Computed values

the gas-phase protolysis Mo(CH2CHCH2)Cp(CO)2 + N2H4 → Mo(NH2NH)Cp(CO)2 + CH3CHCH2 was studied in transition-state theory with Eckart tunneling on r2SCAN-D4//ωB97X-D3(BJ) (remark: the same calculation in ωB97M-V missed its lab check on rates), where its base-10 logarithm of the limiting high-pressure rate constant k_∞ in cm³ molecule⁻¹ s⁻¹ at 100 °C equals -25.7, its base-10 logarithm of the limiting high-pressure rate constant k_∞ in cm³ molecule⁻¹ s⁻¹ at 200 °C equals -23.4, its base-10 logarithm of the limiting high-pressure rate constant k_∞ in cm³ molecule⁻¹ s⁻¹ at 300 °C equals -21.8 and its base-10 logarithm of the limiting high-pressure rate constant k_∞ in cm³ molecule⁻¹ s⁻¹ at 400 °C equals -20.6. Within rev-vdW-DF2, CH3N(CH2)CH3 adsorbed on Al-terminated γ-TiAl(110) is found to have a shortest interfacial C–Al bond, adsorbate C to surface Al of 2.06 Å, a shortest interfacial N–Al bond, adsorbate N to surface Al of 2.08 Å and a r_max(C–N), adsorbate-internal bonds of 1.51 Å. The reaction O-H* + Mo(NtBu)2(NMe2)2 → O-Mo(NtBu)2(NMe2)* + HNMe2 (Mo(NtBu)2(NMe2)2 = bis(tert-butylimido)bis(dimethylamido)molybdenum) at a full inhibitor layer of butylphosphonic acid (bound by BuPO3H2 + OH* → PC4H10O3* + H2O; 5.4 per nm²), less one molecule per cell, on amorphous Al2O3 with 7.2 OH/nm² (1.11 nm² cell) was studied in ωB97M-V//r2SCAN+rVV10 (remark: not checked against measurements; from a constrained structure, not a true saddle; one patch of a glass that a learned potential made; the reference layer relaxed to a lower form; the slab has a lower form), where its transition-state energy relative to the separated reactants equals 7.07 eV and its ΔE_TS, inhibited minus uninhibited surface, each at its best site equals 8.32 eV. self-trapped holes (a peroxide at charge +2) in amorphous InGaZnO4 of low density (5.53 g/cm³) (on atoms within a few Å of an O site at the top of the valence band, originally bonded to Ga at 2.00 Å, Zn at 2.06 Å, In at 2.08 Å, In at 2.16 Å) was studied in HSE06 hybrid DFT (remark: a learned potential made the glass; not checked against measurements, and a related check on crystals missed; a single hole may be bound too weakly; one site in one model; includes a lasting rearrangement of the glass; a lower form of another sort isn't counted), where its effective electron–electron correlation energy U equals -0.22 eV.